- trigonal Sc4TiMnCo6 [P-3m1, no. 164]: DFT (r2SCAN) (remark: doubtful) volume 14.6 Å³/atom
- monoclinic Ca2UP2O10 [C2/m, no. 12]: hybrid DFT (HSE06) (remark: doubtful) hole conductivity effective mass (directional harmonic mean) 3.075 m₀
- tetragonal Zr3MnPd4 [P4/mmm, no. 123], in the unit cell of Ti3MnPd4: DFT (PBEsol) nearest-neighbor distance averaged over all atoms 2.644 angstrom, average first-shell bond length around the Zr site 2.784 angstrom
- SrPS4 [P-1]: DFT (PBEsol) calculated band gap 1.94 eV